Computed values

[r2SCAN meta-GGA] underdense amorphous InGaZnO4 of density 5.53 g/cm³, O atom (bonded to 1 In, 1 Ga and 2 Zn at 1.83 to 2.30 Å), defect-free quenched configuration #6 (remark: such values missed their lab check; a learned potential made the glass): nuclear quadrupole coupling constant C_Q of ¹⁷O = -3.70 MHz, electric field gradient asymmetry parameter = 0.35
[HSE06 on r2SCAN geometries] a-Ga-Zn-O (cation ratio Ga:Zn = 5:1), O atom (bonded to 3 Ga at 1.86 to 1.87 Å), defect-free quenched configuration #1 (remark: such values missed their lab check; a learned potential made the glass): nuclear quadrupole coupling constant C_Q of ¹⁷O = 5.95 MHz
[LAK on r2SCAN geometries] a-In-Zn-O (cation ratio In:Zn = 2:1), O atom (bonded to 3 In and 1 Zn; 3.73 Å from the defect) at an O vacancy holding one H (charge +1; as H on metal; the missing O was bonded to 3 In and 1 Zn; nearest metals Zn at 2.2 Å, In at 2.2 Å, In at 2.3 Å, In at 2.3 Å and Zn at 3.4 Å) (remark: such values missed their lab check; a learned potential made the glass; the sign means little, as η is near 1): nuclear quadrupole coupling constant C_Q of ¹⁷O = -1.03 MHz
[LAK on r2SCAN geometries] amorphous indium gallium zinc oxide with an atomic ratio of In:Ga:Zn = 4:1:1, O atom (bonded to 2 In, 1 Ga and 1 Zn; 2.87 Å from the defect) at an O vacancy (charge 0; the missing O was bonded to 1 In and 2 Ga; nearest metals Ga at 1.4 Å, In at 1.9 Å, Ga at 2.0 Å, In at 3.5 Å and In at 3.6 Å) (remark: such values missed their lab check; a learned potential made the glass; the sign means little, as η is near 1): nuclear quadrupole coupling constant C_Q of ¹⁷O = 2.83 MHz
[r2SCAN meta-GGA] a-In-Ga-O (cation ratio In:Ga = 1:2), O atom (bonded to 2 In and 2 Ga; 2.71 Å from the defect) at an O vacancy holding one H (charge +1; as H on metal; the missing O was bonded to 1 In and 3 Ga; nearest metals Ga at 2.1 Å, Ga at 2.1 Å, In at 2.2 Å, Ga at 2.4 Å and Ga at 3.2 Å) (remark: such values missed their lab check; a learned potential made the glass): nuclear quadrupole coupling constant C_Q of ¹⁷O = 1.66 MHz, electric field gradient asymmetry parameter = 0.15
[LAK on r2SCAN geometries] a-In-Zn-O (cation ratio In:Zn = 1:1), O atom (bonded to 1 In and 3 Zn; 2.95 Å from the defect) at interstitial H (charge -1; as a hydroxyl; nearest metals Zn at 2.4 Å, Zn at 2.4 Å, Zn at 2.5 Å, In at 2.7 Å and In at 3.0 Å) (remark: such values missed their lab check; a learned potential made the glass; it may ionize in a larger cell; metals trap two of the electrons, and in HSE06 such forms are almost never as stable as charge +1): nuclear quadrupole coupling constant C_Q of ¹⁷O = 2.78 MHz
[HSE06 on r2SCAN geometries] amorphous indium gallium zinc oxide with an atomic ratio of In:Ga:Zn = 1:1:2, O atom (bonded to 2 In, 1 Ga and 1 Zn; 3.23 Å from the defect) at interstitial H (charge +1; as a hydroxyl; nearest metals Ga at 2.4 Å, Zn at 2.6 Å, Zn at 2.8 Å, Ga at 2.8 Å and In at 3.0 Å) (remark: such values missed their lab check; a learned potential made the glass): nuclear quadrupole coupling constant C_Q of ¹⁷O = 2.32 MHz
[r2SCAN meta-GGA] amorphous indium gallium zinc oxide with an atomic ratio of In:Ga:Zn = 3:1:2, O atom (bonded to 3 In and 1 Zn; 2.91 Å from the defect) at an O vacancy (charge +2; the missing O was bonded to 2 In and 1 Zn; nearest metals Zn at 2.0 Å, In at 2.3 Å, In at 2.6 Å, Ga at 3.2 Å and Zn at 3.3 Å) (remark: such values missed their lab check; a learned potential made the glass): nuclear quadrupole coupling constant C_Q of ¹⁷O = -2.02 MHz, electric field gradient asymmetry parameter = 0.77
[HSE06 on r2SCAN geometries] amorphous In-Ga-Zn oxide (In:Ga:Zn = 1:3:2), O atom (bonded to 2 Ga and 1 Zn; 2.85 Å from the defect) at interstitial H (charge -1; as a hydroxyl; nearest metals Zn at 2.4 Å, In at 2.7 Å, In at 2.8 Å, Ga at 2.8 Å and Ga at 3.0 Å) (remark: such values missed their lab check; a learned potential made the glass; it may ionize in a larger cell; metals trap two of the electrons, and in HSE06 such forms are almost never as stable as charge +1): nuclear quadrupole coupling constant C_Q of ¹⁷O = 5.80 MHz
[HSE06 on r2SCAN geometries] In2O3 in the amorphous phase, O atom (bonded to 4 In; 3.14 Å from the defect) at interstitial H (charge -1; as a hydroxyl; nearest metals In at 2.2 Å, In at 2.4 Å, In at 2.5 Å, In at 3.0 Å and In at 3.4 Å) (remark: such values missed their lab check; a learned potential made the glass; it may ionize in a larger cell; metals trap two of the electrons, and in HSE06 such forms are almost never as stable as charge +1): nuclear quadrupole coupling constant C_Q of ¹⁷O = -3.39 MHz
[LAK on r2SCAN geometries] amorphous In-Ga-Zn oxide (In:Ga:Zn = 1:1:4), O atom (bonded to 1 Ga and 3 Zn; 3.94 Å from the defect) at interstitial H (charge -1; as H on metal; nearest metals Zn at 1.6 Å, Zn at 1.9 Å, Zn at 2.6 Å, Zn at 2.8 Å and Zn at 2.9 Å) (remark: such values missed their lab check; a learned potential made the glass; usually not the lowest form at this charge; includes a lasting rearrangement of the glass): nuclear quadrupole coupling constant C_Q of ¹⁷O = 2.43 MHz
[HSE06 on r2SCAN geometries] amorphous indium gallium zinc oxide with an atomic ratio of In:Ga:Zn = 1:3:6, O atom (bonded to 1 Ga and 3 Zn; 3.94 Å from the defect) at interstitial H (charge -1; as a hydroxyl; nearest metals Zn at 2.4 Å, Zn at 2.4 Å, Zn at 2.6 Å, Zn at 2.7 Å and In at 2.7 Å) (remark: such values missed their lab check; a learned potential made the glass; it may ionize in a larger cell; metals trap two of the electrons, and in HSE06 such forms are almost never as stable as charge +1): nuclear quadrupole coupling constant C_Q of ¹⁷O = 3.08 MHz